{"compound": "Si5C", "space_group": "P3m1", "method": "GGA-PBEsol", "remark": "without LO-TO splitting", "ω_max(Γ) [cm⁻¹]": 720}
{"compound": "NaLiAgBi", "space_group": "F-43m", "method": "GGA-PBEsol", "remark": "without LO-TO splitting", "ω_max(Γ) [cm⁻¹]": 245}
{"compound": "Ge₃PbC₄", "space_group": "Pm", "method": "PET-OMAD-S (machine-learned potential)", "remark": "without LO-TO splitting", "ω_max(Γ) [cm⁻¹]": 1122}
{"compound": "Ir₃In", "space_group": "Pm3̄m", "method": "SG4", "remark": "without LO-TO splitting", "ω_max(Γ) [cm⁻¹]": 208}
{"compound": "Al₂NP", "space_group": "R3m", "method": "PET-OMat-S (machine-learned potential)", "remark": "without LO-TO splitting", "ω_max(Γ) [cm⁻¹]": 631}
{"compound": "baddeleyite-type NbNO", "method": "r²SCAN", "remark": "without LO-TO splitting", "ω_max(Γ) [cm⁻¹]": 809}
{"compound": "Ba₂Sr₂AsSbCl₂", "space_group": "P2/m", "method": "MACE-MPA-0 (machine-learned potential)", "remark": "without LO-TO splitting", "ω_max(Γ) [cm⁻¹]": 143}
{"compound": "In₄As₃Bi", "space_group": "P4̄3m", "method": "MACE-MPA-0 (machine-learned potential)", "remark": "without LO-TO splitting", "ω_max(Γ) [cm⁻¹]": 192}
{"compound": "KRbAl₂Te₄", "space_group": "P2/m", "method": "PET-OMAD-S (machine-learned potential)", "remark": "without LO-TO splitting", "ω_max(Γ) [cm⁻¹]": 359}
{"compound": "ScAlN2", "space_group": "P4/nmm", "system": "at 1.5 GPa", "method": "HSE", "remark": "without LO-TO splitting", "ω_max(Γ) [cm⁻¹]": 819}
{"compound": "InAl₃P₃Bi", "space_group": "P3m1", "system": "at 4.5 GPa", "method": "r²SCAN", "remark": "without LO-TO splitting", "ω_max(Γ) [cm⁻¹]": 464}
{"compound": "CsRb₂MgBr₅", "space_group": "Immm", "system": "+1.5% biaxial strain in the (100) plane, other dimensions held", "method": "GGA-PBEsol", "remark": "without LO-TO splitting", "ω_max(Γ) [cm⁻¹]": 240}
{"compound": "Ti₂NiAu", "space_group": "P4mm", "method": "GGA-PBEsol", "remark": "without LO-TO splitting", "ω_max(Γ) [cm⁻¹]": 301}
{"compound": "MgLuZn", "space_group": "P6̄2m", "system": "on the lattice of MgLaZn", "method": "GGA-PBEsol", "remark": "without LO-TO splitting", "ω_max(Γ) [cm⁻¹]": 236}
{"compound": "In₃YSb₂Se₆", "space_group": "Cm", "method": "HSE", "remark": "without LO-TO splitting", "ω_max(Γ) [cm⁻¹]": 199}
{"compound": "ZrTiSi", "space_group": "P6̄2m", "method": "GGA-PBEsol", "remark": "without LO-TO splitting", "ω_max(Γ) [cm⁻¹]": 431}
{"compound": "MnCo", "space_group": "Pm3̄m", "system": "+2.4% biaxial strain in the (110) plane", "method": "MEAM (force field)", "remark": "without LO-TO splitting", "ω_max(Γ) [cm⁻¹]": 236}
{"compound": "AgGeP", "space_group": "R3m", "method": "PET-OMAD-S (machine-learned potential)", "remark": "without LO-TO splitting", "ω_max(Γ) [cm⁻¹]": 415}
{"compound": "MgHgZn₃Te₅", "space_group": "R3m", "method": "GGA-PBEsol", "remark": "without LO-TO splitting", "ω_max(Γ) [cm⁻¹]": 277}
{"compound": "SnPbS₂", "space_group": "R3̄m", "method": "r²SCAN", "remark": "without LO-TO splitting", "ω_max(Γ) [cm⁻¹]": 229}
{"compound": "CuGaAl", "space_group": "F4̄3m", "method": "LDA", "remark": "without LO-TO splitting", "ω_max(Γ) [cm⁻¹]": 272}
{"compound": "Al₃PSb₂", "space_group": "P3m1", "system": "on the lattice of Ga3PSb2", "method": "GGA-PBEsol", "remark": "without LO-TO splitting", "ω_max(Γ) [cm⁻¹]": 426}
{"compound": "CdGeN2", "space_group": "I-42d", "method": "r²SCAN", "remark": "without LO-TO splitting", "ω_max(Γ) [cm⁻¹]": 785}
{"compound": "In2Bi2Te5", "space_group": "P-3m1", "method": "rVV10", "remark": "without LO-TO splitting", "ω_max(Γ) [cm⁻¹]": 124}